DFT results

In5As4Sb [I-4m2], +1.6% uniaxial strain along [001] by DFT-r2SCAN -> energy relative to the unstrained cell 1.173 meV/atom, uniaxial stress, positive in tension 0.799 GPa
HfZr4S3Se7 [P3m1], uniaxial [11-20] strain of +1% by r2SCAN+D3(BJ) -> energy relative to the unstrained cell 0.912 meV/atom, uniaxial stress, positive in tension 1.175 GPa
SrPbSn2O6 [R3], ε = +1.6% along [0001], all other strain components zero by DFT-HSE06 -> calculated smallest direct gap 3.919 eV
RhAgCu2 [Fm-3m] by DFT-PBEsol -> volume 13.2 Å³ per atom
Be3ZnSe4 [P-43m] by HSE06+BSE -> refractive index at 589 nm with excitons 2.644
Cr3N [P6322], -4.5% biaxial strain in the (0001) plane by r2SCAN+rVV10 -> density of states within about 0.2 eV of the Fermi level 0.833 states/eV per atom, energy relative to the unstrained cell 69.41 meV/atom, mean in-plane stress, positive in tension -26.31 GPa
TeO3 [R-3c], +1.6% uniaxial strain along [0001] by DFT-PBEsol -> energy relative to the unstrained cell 1.646 meV/atom, uniaxial stress, positive in tension 2.878 GPa
AgZrZn2 [P4/mmm] by SOGGA -> density of states within about 0.2 eV of the Fermi level 0.542 states/eV per atom, mean Fermi velocity 5.851 10⁵ m/s
Pd3Al [I4/mcm] by PET-OMat-S (machine-learned potential) -> bulk modulus 156 GPa
Rb5CuSbAs [R3m], lattice fixed to that of Cs5CuSbAs by DFT-r2SCAN -> lowest optical phonon at the zone centre (negative if imaginary) 25.23 cm⁻¹
cadmium(II) telluride, shear strain of +3% between the [001] and [110] directions by PET-OMat-S (machine-learned potential) -> lowest optical phonon at the zone centre (negative if imaginary) 128.7 cm⁻¹
InAl3P2As2 [R3m] by r2SCAN+D3(BJ) -> mean electronic relative permittivity 8.297, long-wavelength refractive index (mean over directions) 2.880, birefringence (extraordinary less ordinary index) 0.025